Calculated properties

LC-ωPBE-D3(BJ)/SMD//B3LYP-D4 gives the aqueous cleavage of the Si-Si bond of SiH(OH)-Si on an edge of a ten-atom silicon cage capped with H, as on a (100) face (a cluster model of silicon), by water (helped by H3PO4) (1 M etchant, 3 more waters treated explicitly, associative channel) (remark: this method missed its lab check; in ωB97M-V/SMD it lies below a neighboring minimum, so is no barrier from that side) a Gibbs energy of the first transition state relative to the separated reactants (Si-O forms and 2 H transfers, 25 °C) of 84.2 kJ/mol.

HSE06-D3(BJ) on r2SCAN+rVV10 geometries predicts that one Br atom on free-standing monolayer 1H-MoS2 with O in place of one S of the upper face (from-below landing configuration) has a net spin moment of 1 μB and a computed gap between the filled and empty levels at Γ (in a periodic sheet of 81 atoms) of 1.39 eV.

optB86b-vdW on r2SCAN geometries predicts that Mn incorporated on the Os sublattice (MnOs) in cubic AlOs in #221 (rich limits from the elemental reference phases or the onset of spontaneous vacancy formation, neglecting secondary compound phases) (remark: not checked against measurements) has a solution energy (Os-rich, Mn from bulk Mn) of 0.11 eV and a solution energy (Al-rich, Mn from bulk Mn) of -0.62 eV.

r2SCAN on PBEsol geometries gives Ti45Si30N25 (amorphous) (melted and then quenched) (remark: a learned potential made the glass) a rough share of the projected density of states at the Fermi level (on Ti) of 88 %, a rough share of the projected density of states at the Fermi level (on Si) of 7 % and a rough share of the projected density of states at the Fermi level (on N) of 5 %.

r2SCAN+rVV10 gives a single Sb adatom on one-layer MoSe2 (remark: this method missed its lab check on barriers) a hopping diffusion barrier in the easiest direction of 0.019 eV.

r2SCAN+rVV10 predicts that the band of the in-plane vibration of H bonded to three Mo (mixed with the up-and-down vibration of H bonded to three Mo; the higher in wavenumber of 2 such; one mode per cell) at the reacting site after the step N2H4 → NHNH2* + H* (N2H4 dissociates at a bond to H) on clean Mo(110) surface (cell area 1.1 nm²) (remark: not checked against measurements; the product may have lower forms) has an infrared intensity (per cell, field normal to the surface) of 0.4 km/mol.

HSE06 predicts that Te incorporated on the O sublattice (TeO) in α-Al2O3 (spin state with total moment 1 μB for defect charge +3 and 0 μB for defect charge +2, metastable form of the defect at charge +2) (remark: one charge is never the lowest (negative U)) has a mass-weighted displacement ΔQ between the charge states (+3/+2) of 3.02 amu^½ Å and a largest displacement of an atom between the charge states (+3/+2) of 0.22 Å.

r2SCAN predicts that an added Fe atom in organosilicate glass (SiCOH), methyl-to-silicon ratio 2:3 (total cell charge 0, mean over cells of the lowest-energy site) (remark: the glass is a bond-switching model) has a Bader charge of Fe of 1.03 e and a net spin moment of 4 μB.

r2SCAN gives vacancy-mediated W diffusion in cubic AlSc in #221 (begun from W on an Sc site and an Sc vacancy, lowest pair configuration with W relocated to an Al site) a Bader charge of W (in the lowest state) of -1.95 e, a magnetic moment of W (in the lowest state) of 0 μB, a relaxation volume (in the lowest state) of -17.6 Å³, a shortest W-Al distance (in the lowest state) of 2.75 Å and a shortest W-Sc distance (in the lowest state) of 2.86 Å.

TASK on r2SCAN geometries gives SiGe (F-43m) with Cd on 6.25% of the Ge sites (1.5×10²¹ cm⁻³) (ordered alloy, periodic array of neutral dopants, at the undoped r2SCAN lattice, no spin-orbit coupling) (remark: not checked against measurements) a computed band gap of the undoped host of 1.105 eV.

PBEsol on r2SCAN geometries predicts that Co incorporated on the Si sublattice (CoSi) in hexagonal Pd2Si in #189 (energetically preferred site among the inequivalent ones) (remark: not checked against measurements) has a solution energy (against bulk Co and bulk Si) of 3.01 eV.

ωB97M-V//r2SCAN+rVV10 predicts that the ligand transfer O* + Htfac → O-H* + tfac* (tfac = trifluoroacetylacetonate), which hands tfac to a top Ti atom (originally bonded to 5 O) on bare rutile TiO2(110) (1.15 nm² cell) (remark: not checked against measurements; sensitive to the slab's thickness; the barrier may be largely the molecule's release from another site) has an activation barrier (from the adsorbed state) of 0.24 eV, a transition-state energy (relative to the separated reactants) of -1.35 eV, a reverse barrier of 0.98 eV and an overall barrier (largest rise from any state to a later one) of 0.24 eV.

r2SCAN predicts that interstitial F in a stack of amorphous HfO2 sandwiched between TiN(001) electrodes (interface 2, 9.1 Å from the electrode's outermost plane, within the amorphous HfO2, 8.6×10¹³ per cm²) (remark: one site in one model; the defect moves or rebonds away from this site; includes a wider rearrangement of the stack; only one void was searched; not checked against measurements) has a formation energy at the electrode's Fermi level (against F2 molecules) of -4.54 eV.

ωB97M-V//ωB97X-D3(BJ) gives the gas-phase silylation MoHCp(CO)3 + SiH4 → MoH(SiH3)(CO)3 + CpH a Eckart tunneling factor at the highest transition state (100 °C) of 1, a Eckart tunneling factor at the highest transition state (200 °C) of 1, a Eckart tunneling factor at the highest transition state (300 °C) of 1 and a Eckart tunneling factor at the highest transition state (400 °C) of 1.

r2SCAN+rVV10 predicts that one NO molecule in amorphous As2Se3 (at one cell's bottleneck, centred 2.6 Å from the nearest atom of the undisturbed glass, closest contact N to As 2.49 Å) (remark: not checked against measurements; a learned potential made the glass; the search can miss sites where the gas takes an electron or reacts; the gas only turns or shifts at the saddle; the barrier is only a lower bound for its path) has a barrier to permeation (highest point of the easiest path through the glass, relative to the free gas) of 0.35 eV, a barrier to diffusion (highest point of the easiest path through the glass, relative to the lowest site) of 0.69 eV and a zero-point correction to the barrier to permeation of 0.04 eV.

r2SCAN ΔSCF on r2SCAN+rVV10 geometries gives a surface Pt atom (bonded to 9 Pt, and to O of the adsorbate; 0.1 Å above the adsorbate-free surface's top heavy atom; one of 3 alike) beside reacted N2O (split into N2 (on Pt) and O (on Pt)) on bare Pt(111) (coverage 0.94 per nm²) (remark: other products may be lower) a core-level Pt 4f7/2 binding energy (from the Fermi level, calibrated to one measured line) of 71.19 eV, a core-level Pt 4f7/2 binding-energy shift (relative to the substrate's own line) of 0.13 eV, an initial-state part of the Pt 4f7/2 shift (relative to the substrate's own line) of 0.07 eV and a final-state (screening) part of the Pt 4f7/2 shift (relative to the substrate's own line) of 0.06 eV.

DD-r2SCAN predicts that Mg on Hf's site next to interstitial H in monoclinic HfO2 in P21/c (net spin 1 μB at charge 0 and 0 μB at charge -1) (remark: one charge is never the lowest (negative U); from an extrapolated curve; such values missed their lab check) has a relaxation energy (charge 0, from the geometry of charge -1) of 1.28 eV and a Huang Rhys factor (charge 0, from the geometry of charge -1) of 39.

PBE0-D3(BJ)//ωB97X-D3(BJ) predicts that Ni(CH2CHCH2)2 + CH3CH2OH → Ni(CH2CHCH2)(CH3CH2O) + CH3CHCH2 (gas-phase protonolysis) (remark: the same calculation in ωB97M-V missed its lab check on activation energies; the saddle lies below the separated products) has an activation enthalpy at 298 K (from separated reactants, singlet path) of 37.9 kJ/mol.

HSE06 predicts that Na on Mg's site in MgO in Fm-3m (charge 0, spin 1/2, about Cs symmetry, nucleus: O with 6 Mg at 2.09 to 2.14 Å, 2.88 Å from the atom with the most spin) (remark: HSE06, which gave the structure, may spread the hole too far; its structure isn't quite that of the measured centre) has a principal ¹⁷O hyperfine value (smallest in size) of 6.44 MHz, a principal ¹⁷O hyperfine value (middle in size) of 6.49 MHz, a principal ¹⁷O hyperfine value (largest in size) of -24.7 MHz and a core-polarization part of the isotropic ¹⁷O hyperfine coupling of 8.72 MHz.

PBEsol on HSE06 geometries gives the Ti-H pair (Ti_Hf–H_i) in ordered Hf0.5Zr0.5O2 in #7 (polar orthorhombic phase, Hf and Zr in alternate (001) planes, charge -3, spin 1, about C1 symmetry, nucleus: Zr with 7 O at 2.07 to 2.34 Å, 3.4 Å from the atom with the most spin) (remark: hardly checked against measurements for such a metal; the isotropic part lacks core polarization) an axial ⁹¹Zr hyperfine coupling b (A∥ = a + 2b) of -0.69 MHz.

r2SCAN+rVV10//rev-vdW-DF2 gives the reaction SiH4* + Br* → SiH3* + HBr* on Si-terminated tetragonal MoSi2(112) precovered with 6.5 Br per nm² (1.24 nm² cell) (remark: the same calculation in rev-vdW-DF2 missed its lab check on clean surfaces' barriers; the surface itself rearranges; the layer has a lower arrangement that the search missed; the layer rearranges into a higher form than its reference, and a lower one may exist) an activation barrier from the separately adsorbed reactants of 2.22 eV.

RPBE gives a single Sn adatom on Hf(0001) (remark: the same calculation in r2SCAN+rVV10 missed its lab check on barriers; the slab's magnetism may be an artefact) a hopping diffusion barrier in the easiest direction of 0.162 eV.

CCSD(T)//ωB97X-D3(BJ) gives the gas-phase reaction WF6 + Si(NH2)(OSiH3)3 → W(NH2)F5 + SiF(OSiH3)3 (second reactant: a molecular model of an amino group on oxide; surface modeled: silicon oxynitride) (remark: not checked against measurements) a reaction enthalpy at 298 K of -48.9 kJ/mol.

optB88-vdW//rev-vdW-DF2 predicts that oxygen-assisted abstraction Rh(CH2CHCH2)(CO)2* + O* → Rh(CO)2* + CH2CH(CH2)O* on Rh(211) precovered with 7.5 O per nm² (surface cell area 1.07 nm²) (remark: the same calculation in rev-vdW-DF2 missed its lab check on clean surfaces' barriers; the layer rearranges into a higher form than its reference, and a lower one may exist; the barrier may be too low, as DFT didn't follow the whole path; DFT didn't follow the whole path) has an activation barrier from the separately adsorbed reactants of 1.63 eV.